First-principles data

RPBE//rev-vdW-DF2 gives the reaction NiCp(NO)* → Ni(Cp)* + NO* on Al-terminated NiAl(100) (remark: an adsorbate's ring lies on the surface, and has nearly left its metal; it probably has a faster way to split; no saddle, as the path falls straight to the products) a forward barrier on the proposed reaction coordinate, measured from the adsorbed reactant of 0.08 eV.
optB88-vdW//rev-vdW-DF2 gives the surface reaction IrCl(CO)3_ads → Ir(CO)3_ads + Cl_ads on Ir(111) with 5.8 × 10¹⁴ cm⁻² of preadsorbed CH3 (in-plane cell area 1.03 nm²) (remark: the same calculation in rev-vdW-DF2 missed its lab check on clean surfaces' barriers; an adsorbed state may be short-lived; no saddle, as the path falls straight to the products) a forward barrier on the proposed reaction coordinate, measured from the adsorbed reactant of 0.12 eV.
RPBE//rev-vdW-DF2 predicts that the reaction Al(CH3)* → Al* + CH3* on Al/Co-terminated CoAl(110) precovered with 7.7 Al(CH3) per nm² (0.91 nm² cell) (remark: may include the slab's own magnetism; no saddle, and the path may rise further; the top lies below the separated reactants or products) has a forward barrier on the proposed reaction coordinate, measured from the adsorbed reactant of 1.99 eV and a maximum energy along the proposed path relative to the separately adsorbed products of -0.08 eV.
optB88-vdW//rev-vdW-DF2 gives AlI3(ads) → AlI2(ads) + I(ads) on RhAl(110) with mixed Al/Rh termination (remark: the same calculation in rev-vdW-DF2 missed its lab check; it probably has a faster way to split; no saddle, as the path falls straight to the products; the top lies below the separated reactants or products) a forward barrier on the proposed reaction coordinate, measured from the adsorbed reactant of -0.05 eV.
r²SCAN+rVV10//rev-vdW-DF2 predicts that the splitting of surface-bound SiH3I into surface-bound SiH3 and one iodine adatom on the silicon/titanium-terminated (131) face of C54 TiSi2 (a-axis shortest, c-axis longest) (remark: the same calculation in rev-vdW-DF2 missed its lab check; it probably has a faster way to split; no saddle, as the path falls straight to the products; the top lies below the separated reactants or products) has a forward barrier on the proposed reaction coordinate, measured from the adsorbed reactant of -0.07 eV and an apparent activation energy along the proposed path, relative to the reactant in the gas phase of -1.84 eV.
r²SCAN+rVV10//rev-vdW-DF2 gives the reaction Al(CH3CH(CH2)CH3)(Cp)* → Al(Cp)* + CH3CH(CH2)CH3* on Al-terminated D023-ZrAl3(110) (remark: the same calculation in rev-vdW-DF2 missed its lab check; no saddle, as the path falls straight to the products) a forward barrier on the proposed reaction coordinate, measured from the adsorbed reactant of 0.07 eV.
optB88-vdW//rev-vdW-DF2 predicts that Si2H6(ads) → SiH3SiH2(ads) + H(ads) on NbSi2(10-12) (Si termination, Cl precoverage 9.1 nm⁻²) (in-plane cell area 1.53 nm²) (remark: the same calculation in rev-vdW-DF2 missed its lab check on clean surfaces' barriers; the surface itself rearranges; the layer rearranges into a lower form than its reference; an adsorbed state may be short-lived; it may split as it lands; the layer has a lower arrangement that the search missed; counts from the reactant's rearranged layer; the top may be too high, as its layer is in a higher form than the reactant's; the search may have missed a lower arrangement of the layer; may include a further rebuilding of the surface; the barrier may be far too high, as the top wasn't joined to the reactant; getting through the layer probably has a higher barrier; no saddle, as the path falls straight to the products) has a forward barrier on the proposed reaction coordinate, measured from the adsorbed reactant of 1.16 eV.
RPBE//rev-vdW-DF2 gives the reaction NiCp(NO)* → Ni(NO)* + (Cp)* on Ni/Si-terminated NiSi(010) (axes b < a < c) (remark: no saddle, and the path may rise further) a forward barrier on the proposed reaction coordinate, measured from the adsorbed reactant of 0.96 eV and an apparent activation energy along the proposed path, relative to the reactant in the gas phase of -0.37 eV.